Simulation summary

gaseous SiCl3(OSiH3), name: trichloro(siloxy)silane; ωB97M-V//ωB97X-D3(BJ); contribution of chlorine 3p atomic orbitals to the molecular orbital holding the excess electron in the relaxed anion: 38 %; contribution of silicon 3s atomic orbitals to the molecular orbital holding the excess electron in the relaxed anion: 29 %; contribution of silicon 3p atomic orbitals to the molecular orbital holding the excess electron in the relaxed anion: 25 %; contribution from outside the free atoms' occupied shells to the extra electron's orbital in the optimised anion: 4 %; rms radius of the added electron's orbital at the anion equilibrium geometry: 2.1 angstrom
gaseous SnCl3(OSiMe3), name: trichloro(trimethylsiloxo)tin; ωB97M-V//ωB97X-D3(BJ); contribution of chlorine 3p atomic orbitals to the molecular orbital holding the excess electron in the relaxed anion: 44 %; contribution of tin 5s atomic orbitals to the molecular orbital holding the excess electron in the relaxed anion: 34 %; contribution of tin 5p atomic orbitals to the molecular orbital holding the excess electron in the relaxed anion: 15 %; rms radius of the added electron's orbital at the anion equilibrium geometry: 2.3 angstrom
gaseous SnCl4(NMe3), name: tetrachloro(trimethylamine)tin; ωB97M-V//ωB97X-D3(BJ); contribution of chlorine 3p atomic orbitals to the molecular orbital holding the excess electron in the relaxed anion: 44 %; contribution of tin 5s atomic orbitals to the molecular orbital holding the excess electron in the relaxed anion: 37 %; contribution of tin 5p atomic orbitals to the molecular orbital holding the excess electron in the relaxed anion: 8 %; contribution of nitrogen 2p atomic orbitals to the molecular orbital holding the excess electron in the relaxed anion: 5 %; rms radius of the added electron's orbital at the anion equilibrium geometry: 2.4 angstrom